DFT results

With DFT (LDA), we obtain for tetragonal Al1 Co2 Ni1 in P4/mmm, tetragonal (at a pressure of 12 GPa) a V/N of 10.1 A^3/atom.

With r²SCAN+SOC, we obtain for monoclinic C4 Ge1 Si4 Ta1 in Cm, monoclinic an average DOS within approximately ±0.2 eV of the Fermi level of 0.266 states/eV per atom.

With DFT-r2SCAN, we obtain for orthorhombic ordered InP0.2As0.8 in Imm2, orthorhombic (remark: doubtful: the gap is so narrow that the bands may be inverted) a harmonic average of the effective mass of holes over crystal directions of 0.061 m_0.

Calculations on rhombohedral Ge4 Se4 Sn1 Te1 in R3m, rhombohedral (+0.75% (0001) biaxial strain) with DFT-PBEsol yield a calculated Eg^dir of 0.272 eV.